Calculated properties

When a 5-layer stack of WSe2 in AbA BaB AcA CaC AcA stacking (sites lettered from the bottom, anions in capitals) is calculated with DFT-LDA (remark: not checked against measurements), the V_2 − V_1 (mean electrostatic potential at each layer's atoms, layers numbered from the bottom) is 12.1 mV, the V_3 − V_2 (mean electrostatic potential at each layer's atoms, layers numbered from the bottom) is -63.0 mV, the V_4 − V_3 (mean electrostatic potential at each layer's atoms, layers numbered from the bottom) is -1.1 mV and the V_5 − V_4 (mean electrostatic potential at each layer's atoms, layers numbered from the bottom) is -13.2 mV. When solid Cu(C14H28N3OS)2 (C14H28N3OS has SMILES CC(C)N(C(=O)N=C([S-])N(C(C)C)C(C)C)C(C)C) (molecular crystal, space group P-1, 1 formula unit per primitive cell) is calculated with rev-vdW-DF2 (remark: this method missed its lab check on differences between like compounds; melting and decomposition are ignored; this method overstates metal-organics' vapor pressures, on average over tenfold; a very soft mode may overstate the entropy and pressure; this functional's sublimation energies depend on the pseudopotentials), the vapour pressure at 25 °C expressed as log₁₀(p/Pa) is -13.6, the vapour pressure at 200 °C expressed as log₁₀(p/Pa) is -0.3, the vapour pressure at 250 °C expressed as log₁₀(p/Pa) is 1.8, the vapour pressure at 300 °C expressed as log₁₀(p/Pa) is 3.6 and the sublimation temperature at 1 Torr vapor pressure is 531 K. When Pca2₁ Hf₀.₅Zr₀.₅O₂ with La on 6.25% and P on 6.25% of the cation sites (stress-free, one quasi-random Hf14Zr14La2P2O64 cell) is calculated with DFT (r2SCAN) (remark: not checked against measurements; the polar phase is strongly distorted; a more distorted form of the stress-free polar phase is lower; uncertain, as one strain is very soft), the VRH bulk modulus is 158 GPa and the modulus of rigidity (Hill average) is 56 GPa. We ran rev-vdW-DF2 on Mn in place of one Ru atom 4.2 Å below the Ru(0001) surface (remark: this method missed its lab check on pure metals) and found that its substitutional defect formation energy E_f (μ_Mn from the isolated atom, μ_Ru from the elemental solid) is -3.85 eV. When a Si vacancy neighboring substitutional B in c-elemental silicon (in the lowest form on its migration path) is calculated with DFT (r2SCAN) (remark: a rival form or path lies close; this method missed its lab check), the relaxation volume in charge state 0 is -21.5 Å3. We ran transition-state theory on rev-vdW-DF2//r2SCAN+rVV10 on tricarbonyl(trimethylenemethane)ruthenium adsorbed on a full inhibitor layer of butanethiol (bound by BuSH + OH* → C4H9S* + H2O; 3.8 per nm²), less one molecule per cell, on disordered RuO₂ adlayer on Ru(0001) with surface OH coverage of 3.8 per nm² (model of native RuOx on Ru) (1.57 nm² cell) (remark: not checked against measurements; its electronic state is in doubt; one patch of a glass that a learned potential made; the reference layer relaxed to a lower form; with estimated vibrations) and found that its log10 of the first-order rate constant for molecular desorption in s⁻¹ at 150 °C is 12.9. When B on Si's site next to P on Si's site in α-quartz SiO2 [P3221] (charge -1, spin 1/2, about C1 symmetry, nucleus: B with 4 O at 1.46 to 1.49 Å, part of the defect, 2.83 Å from the atom with the most spin) is calculated with r2SCAN on HSE06 geometries (remark: this charge is never the stable one; in a test radical the isotropic part was over 25% off the all-electron value), the isotropic hyperfine parameter a for ¹¹B is -5.71 MHz and the dipolar hyperfine coupling T of ¹¹B (A∥ = a_iso + 2T) is 1.28 MHz. We ran RPBE//rev-vdW-DF2 on the reaction Ni(iPr-amd)2* → Ni(CH3CH(CH3)NC(CH2)NCH(CH3)CH3)(iPr-amd)* + H* on Si-terminated NiSi2(111) (iPr-amd: N,N'-diisopropylacetamidinate) and found that its ETS − EIS, with the adsorbed reactant as initial state is 2.11 eV and its TS energy vs. gas-phase reactant is 2.01 eV. When the F interstitial neighboring a substitutional O impurity at the C site in 4H-carborundum (4H polytype, charge 0, spin 1/2, on the quasi-cubic site of C, about Cs symmetry, nucleus: Si with 4 C at 1.89 to 1.90 Å, 3.3 Å from the atom with the most spin) is calculated with DD-PBE0 on HSE06 geometries (remark: the isotropic part lacks core polarization), the isotropic hyperfine constant a(²⁹Si) is -89.9 MHz and the anisotropic ²⁹Si hyperfine constant b (A∥ = a + 2b) is -2.03 MHz. When P on N's site at the intrinsic stacking fault on (111) in AlN [F-43m] (charge 0) is calculated with PBEsol on rescaled r2SCAN geometries (VASP) (remark: not checked against measurements), the segregation energy at the site closest to the fault plane (negative = bound) is 0.210 eV and the segregation energy at the lowest-energy site near the fault (negative = bound) is -0.043 eV. When the gas-phase reaction WF6 + cyclo[OSiH2OSiH2] → W(OSiH2OSiH2F)F5 (second reactant: a molecular model of a siloxane ring of two Si; surface modeled: silica) is calculated with transition-state theory with Eckart tunneling on PBE0-D3(BJ)//ωB97X-D3(BJ) (remark: not checked against measurements; overstated, as the saddle lies below the reactants), the log₁₀[k∞(100 °C)/(cm³ molec⁻¹ s⁻¹)] is -15.0, the log₁₀[k∞(200 °C)/(cm³ molec⁻¹ s⁻¹)] is -14.8, the log₁₀[k∞(300 °C)/(cm³ molec⁻¹ s⁻¹)] is -14.7 and the log₁₀[k∞(400 °C)/(cm³ molec⁻¹ s⁻¹)] is -14.6. When AlMe2(OiPr) adsorbed on bare NiSi(010), in the setting Pnma, whose b is the shortest axis (coverage 0.44 per nm², intact) is calculated with r2SCAN+rVV10 (remark: the thin slab distorts; the surface is metastable, as it has a lower form; at best metastable, as a reacted form is lower in r2SCAN+rVV10), the surface distortion energy is 0.32 eV, the molecular deformation energy on adsorption is 1.51 eV, the interaction energy (E_int) of the distorted fragments, adsorbate and surface is -4.56 eV and the change in nonlocal dispersion energy on adsorption is -0.64 eV. When the Ge-Ge bond-breaking attack of OH⁻(aq) on the GeH₂(GeH₃)-GeH₃ cluster model of germanium (3 further explicit waters, etchant at 1 mol/L, direct path with no adduct) is calculated with DLPNO-CCSD(T)/CBS//B3LYP-D4 plus ωB97M-V/SMD solvation (remark: this method missed its lab check; the vibrations don't confirm a saddle), the Gibbs free energy of TS1 (Ge–O formation, Ge–Ge cleavage and H transfer) relative to the separated reactants at 25 °C is 95.9 kJ mol⁻¹. When O diffusion toward the bulk at the Cu(111) surface (2.0 O atoms/nm², from its most stable site on the surface to that up to 2.15 Å deep) is calculated with BEEF-vdW on rescaled rev-vdW-DF2 geometries, the Ea (overall, without ZPE) is 1.32 eV. When Y on Mo's site in 2H-MoTe2 [P63/mmc] is calculated with r2SCAN+rVV10 (remark: the spin is unsure), the μ_Y in the PAW sphere at defect charge state q = -2 is 0.04 μ_B. When the ligand transfer F* + SiCl4 → Cl* + SiFCl3, which hands Cl to a top Zn atom (originally bonded to 4 F and 1 O) on fluorinated w-ZnO(101̄0) (11.9 F/nm²) (1.34 nm² cell) is calculated with ωB97M-V//r2SCAN+rVV10 (remark: not checked against measurements; the surface is metastable, as it has a lower form), the initial-state adsorption energy E_ads (negative values indicate binding) is -0.53 eV, the energy change of reaction, separated reactants to products after desorption is -1.05 eV, the reaction energy to the adsorbed products, referenced to the separated reactants, excluding desorption is -1.50 eV and the product desorption energy is 0.45 eV. We ran DFT (r2SCAN) on a Zn atom (bonded to 5 O; to 4 O without the defect; 3.99 Å from the defect) at an O vacancy holding one H (charge +1; as H on metal; the missing O was bonded to 2 In and 2 Zn; nearest metals Zn at 2.0 Å, Zn at 2.1 Å, In at 2.1 Å, In at 2.4 Å and Zn at 3.4 Å) in amorphous In-Zn-O with In:Zn = 1:2 (remark: not checked against measurements; a learned potential made the glass; without the cell's charged background, about 0.2 eV higher per unit of positive charge; with the core hole its sign may differ) and found that its initial-state Zn 1s binding energy relative to the average for zinc in the defect-free film is 0.16 eV and its initial-state ΔBE(Zn 1s) vs. the same atom without the defect is 0.04 eV. When the gas-phase dissociative electron attachment e⁻ + Mg(EtCp)2 → Mg(EtCp)⁻ + EtCp is calculated with PBE0-D3(BJ)//ωB97X-D3(BJ) (remark: not checked against measurements), the 0 K thermochemical limit for the reaction is 2.32 eV. When the gas-phase dissociative ionization e⁻ + Hf(iPr)(OMe)3 → Hf(iPr)(OMe)2⁺ (rearranged) + OCH3 + 2 e⁻ is calculated with ωB97M-V//ωB97X-D3(BJ) (remark: not checked against measurements), the 0 K thermochemical limit for the reaction is 10.86 eV. When dissociation of adsorbed CHNH into HCN* and H* on Si-terminated t-MoSi₂(112) (tetragonal) is calculated with RPBE//rev-vdW-DF2, the ETS − EIS, with the adsorbed reactant as initial state is 0.95 eV. When gaseous Si(iPr)Cl3⁺ (doublet, cation of: trichloro(isopropyl)silane) is calculated with ωB97X-D3(BJ), the zero-point energy is 2.660 eV. When the gas-phase dissociative ionization e⁻ + ZrCp(NH2)3 → ZrCp(NH2)2⁺ + NH2 + 2 e⁻ is calculated with B2GP-PLYP-D3(BJ)//ωB97X-D3(BJ) (remark: not checked against measurements), the 0 K thermochemical limit for the reaction is 9.62 eV. We ran DFT (r2SCAN) on an In atom (bonded to 4 O; to 5 O without the defect; 2.61 Å from the defect) at an O vacancy (charge +2; the missing O was bonded to 3 In and 1 Zn; nearest metals Zn at 2.5 Å, In at 2.6 Å, In at 2.7 Å, In at 2.7 Å and In at 3.0 Å) in amorphous In-Zn-O with In:Zn = 5:1 (remark: such values missed their lab check, which had only other elements; a learned potential made the glass; the sign means little, as η is near 1) and found that its C_Q(¹¹⁵In) is -441 MHz and its quadrupolar asymmetry parameter ηQ is 0.90. We ran PBEsol on HSE06 geometries on the model's only Si atom bonded to two Ge, one O and one Si in the Si0.5Ge0.5 in a stack of HfO₂/SiO₂/Si₀.₅Ge₀.₅(001) (channel strained to Si) (remark: atoms' shifts narrowly missed their lab check; one small model of the interface; the alloy is an ordered stand-in; the frozen core made Si's shifts 12% too large in test molecules) and found that its initial-state Si 2p binding-energy shift (relative to the mean line inside the Si0.5Ge0.5) is 0.67 eV.